formula, space group, system, functional, remark, result
TiNbSe, No. 129, -, rVV10, -, density of states within about 0.2 eV of the Fermi level 0.654 states/eV per atom; shear modulus (Hill average) 39.42 GPa; Young's modulus (Hill average) 98.84 GPa; elastic constant C11 195.4 GPa; elastic constant C12 76.72 GPa; elastic constant C13 27.93 GPa
Re2WNi12, No. 87, -, MACE-MPA-0 (machine-learned potential), -, volume 12 Å³ per atom
tantalum pentoxide, No. 59, "C on the O site (site 3 of 3), 5% C doping", r2SCAN, -, lattice constant a 3.882 Å; lattice constant b 13.07 Å; lattice constant c 3.862 Å; mean distance from the doped site to its 3 nearest neighbours 2.167 Å; change in volume per atom 1.351 %
V3Mo3Sb2, No. 155, "Fe on the Mo site, sublattice concentration 1/12", PBEsol, doubtful, net spin moment of the cell 1.304 μB